Calculated properties

When Hg4ZnSe4Te in No. 44 ((001)-plane biaxial strain: +2%, cell clamped out of plane) is calculated with GAM, the strain energy is 4.944 meV per atom and the half-trace of the in-plane stress tensor (compression negative) is 1.322 GPa.
When UBi2O6 in No. 164 ((0001)-plane biaxial strain: +2%) is calculated with SevenNet-0+D3(BJ) (machine-learned potential), the strain energy is 7.691 meV per atom and the half-trace of the in-plane stress tensor (compression negative) is 4.316 GPa.